First-principles data

Formula  Symmetry  System  Method  Remark  Result
trigonal FrCu<sub>3</sub>S<sub>2</sub>  P-3m1  Li<sub>i</sub><sup>×</sup>, 36-atom supercell  GGA-PBEsol  doubtful: the moment doesn't fit the electron count, so bands are partly filled on this k-mesh  M<sub>tot</sub> per cell 0.634 μ_B; highest spin moment of any atom 0.010 μ_B
triclinic CuPbF<sub>6</sub>  P-1  Pb<sub>Cu</sub><sup>×</sup>, 32-atom supercell  GGA-PBEsol  -  M<sub>tot</sub> per cell 3 μ_B; highest spin moment of any atom 0.773 μ_B
monoclinic GdH<sub>2</sub>O<sub>2</sub>Cl  P2<sub>1</sub>/m  Hf<sub>Gd</sub>, 1 in every 4 substituted  GGA-PBEsol  -  M<sub>tot</sub> per cell 20 μ_B; highest spin moment of any atom 6.705 μ_B
Mn4ZnN3  P63/mmc  Cd substituting for Zn, 16.7% Cd  HSE  -  M<sub>tot</sub> per cell 94.47 μ_B; highest spin moment of any atom 3.877 μ_B
triclinic H<sub>3</sub>Sn<sub>2</sub>PCO<sub>3</sub>Cl<sub>2</sub>  P-1  Ge<sub>P</sub>, 1 in every 4 substituted  rVV10  -  M<sub>tot</sub> per cell 1 μ_B; highest spin moment of any atom 0.162 μ_B
cubic Rb<sub>3</sub>RhH<sub>6</sub>  Fm-3m  Sr<sub>Rb</sub> (6-fold site), 1 in every 12 substituted  WC  doubtful  M<sub>tot</sub> per cell 0.399 μ_B; highest spin moment of any atom 0.070 μ_B
monoclinic Cs<sub>2</sub>OsO<sub>2</sub>F<sub>4</sub>  C2/m  V<sub>O</sub><sup>×</sup>, 36-atom supercell  r2SCAN+D3(BJ)-ATM  -  M<sub>tot</sub> per cell 2 μ_B
MgGa2HfO6  R3  Li substituting for Mg, 1 in 4  optPBE-vdW  -  M<sub>tot</sub> per cell 0.999 μ_B; highest spin moment of any atom 0.118 μ_B
monoclinic SnWO<sub>5</sub>  C2  In<sub>Sn</sub>, 1 in every 4 substituted  WC  -  M<sub>tot</sub> per cell 1 μ_B; highest spin moment of any atom 0.732 μ_B
2H delafossite copper aluminum oxide  -  Zr<sub>Cu</sub>, 1 in every 8 substituted  optB88-vdW  doubtful: the moment doesn't fit the electron count, so bands are partly filled on this k-mesh  M<sub>tot</sub> per cell 1.22 μ_B; highest spin moment of any atom 0.549 μ_B
CsH4MnO2F4  C2/c  neutral F vacancy (site 2 of 2), 24-atom cell  GGA-PBEsol  -  M<sub>tot</sub> per cell 9 μ_B; highest spin moment of any atom 4.409 μ_B
wurtzite gallium nitride  P6<sub>3</sub>mc  Na<sub>Ga</sub>, 1 in every 18 substituted  GGA-PBEsol  -  M<sub>tot</sub> per cell 1.999 μ_B; highest spin moment of any atom 0.247 μ_B
tetragonal Ta<sub>2</sub>Pd<sub>9</sub>Ni  P4/mmm  V<sub>Ni</sub><sup>×</sup>, 48-atom supercell  optPBE-vdW  doubtful  M<sub>tot</sub> per cell 2.182 μ_B
tetragonal IrCoPt  I4mm  Ni<sub>Ir</sub>, 1 in every 18 substituted  r²SCAN  doubtful  M<sub>tot</sub> per cell 0.521 μ_B
GdNbO4  C2/c  V substituting for Nb, 1 in 4  r²SCAN  -  M<sub>tot</sub> per cell 28 μ_B; highest spin moment of any atom 6.936 μ_B
KTaO3  Pm-3m  Ti substituting for K, 1 in 8  mTASK  doubtful: the moment doesn't fit the electron count, so bands are partly filled on this k-mesh  M<sub>tot</sub> per cell 1.889 μ_B; highest spin moment of any atom 1.629 μ_B
trigonal Mg<sub>2</sub>Cd<sub>3</sub>HgTe<sub>6</sub>  P3m1  In<sub>Hg</sub>, 1 in every 4 substituted  r2SCAN+rVV10  doubtful: the moment doesn't fit the electron count, so bands are partly filled on this k-mesh  M<sub>tot</sub> per cell 0.618 μ_B; highest spin moment of any atom 0.121 μ_B
orthorhombic CuRhSnSe<sub>4</sub>  Imma  Ti<sub>Rh</sub>, 1 in every 4 substituted  PBEsol+SOC  doubtful: the moment doesn't fit the electron count, so bands are partly filled on this k-mesh  M<sub>tot</sub> per cell 0.674 μ_B; highest spin moment of any atom 0.498 μ_B; maximum on-site orbital magnetic moment (absolute value) 0.012 μ_B
Ga2Al3N5  R3m  neutral Ga vacancy (site 1 of 2), 40-atom cell  r2SCAN+D3(BJ)-ATM  -  M<sub>tot</sub> per cell 3 μ_B; highest spin moment of any atom 0.617 μ_B
tetragonal AgGaSnS<sub>4</sub>  I-4  Bi<sub>Sn</sub>, 1 in every 5 substituted  r²SCAN  -  M<sub>tot</sub> per cell 1 μ_B; highest spin moment of any atom 0.155 μ_B
L12 CoPt<sub>3</sub>  -  Mg<sub>Pt</sub>, 1 in every 24 substituted  HSE  doubtful  M<sub>tot</sub> per cell 22.98 μ_B
Cu<sub>2</sub>CrSe<sub>4</sub>  -  Ga<sub>Cu</sub> in a sheet, 1 in every 8 substituted  HISS  -  M<sub>tot</sub> per cell 2 μ_B; highest spin moment of any atom 2.562 μ_B
cubic TiMnRhSn  F-43m  Fe<sub>Mn</sub>, 1 in every 8 substituted  GGA-PBEsol  doubtful: the moment doesn't fit the electron count, so bands are partly filled on this k-mesh  M<sub>tot</sub> per cell 1.222 μ_B; highest spin moment of any atom 1.349 μ_B
monoclinic NaMnGe<sub>2</sub>O<sub>6</sub>  C2/c  N<sub>O</sub> (4-fold site), 4.17% N doping  BLYP  -  M<sub>tot</sub> per cell 15 μ_B; highest spin moment of any atom 3.606 μ_B
tetragonal WPt<sub>6</sub>Ni  P4/mmm  V<sub>Pt</sub><sup>×</sup> (next to 8 Pt and 4 W), 32-atom supercell  HISS  doubtful  M<sub>tot</sub> per cell 5.964 μ_B
trigonal NiCu<sub>2</sub>  P-3m1  Cu<sub>Ni</sub><sup>×</sup>, 27-atom supercell  GGA-PBEsol  doubtful  M<sub>tot</sub> per cell 0.989 μ_B
8H-silicon carbide  -  Se<sub>C</sub> (site 4 of 4), 12.5% Se doping  HSE  doubtful  M<sub>tot</sub> per cell 0.159 μ_B; highest spin moment of any atom 0.064 μ_B
hexagonal FrCdCl<sub>3</sub>  P6<sub>3</sub>/mmc  Te<sub>Cl</sub>, 1 in every 18 substituted  GGA-PBEsol  -  M<sub>tot</sub> per cell 0.999 μ_B; highest spin moment of any atom 0.430 μ_B
rhombohedral SrBiO<sub>3</sub>  R3  V<sub>Sr</sub><sup>×</sup> (site 2 of 2), 30-atom supercell  r²SCAN  doubtful: the moment doesn't fit the electron count, so bands are partly filled on this k-mesh  M<sub>tot</sub> per cell 0.875 μ_B; highest spin moment of any atom 0.135 μ_B
trigonal CaMnF<sub>6</sub>  P312  Bi<sub>Ca</sub>, 1 in every 6 substituted  r²SCAN  -  M<sub>tot</sub> per cell 19 μ_B; highest spin moment of any atom 2.724 μ_B
Ca2SnO4  Pbam  B substituting for Sn, 1 in 4  MGGAC  -  M<sub>tot</sub> per cell 1.001 μ_B; highest spin moment of any atom 0.460 μ_B
tetragonal HfTiFe<sub>2</sub>Ir<sub>2</sub>Ga<sub>2</sub>  P-4m2  Sn<sub>Ga</sub> (site 1 of 2), 1 in every 8 substituted  HSE  -  M<sub>tot</sub> per cell 1 μ_B; highest spin moment of any atom 0.741 μ_B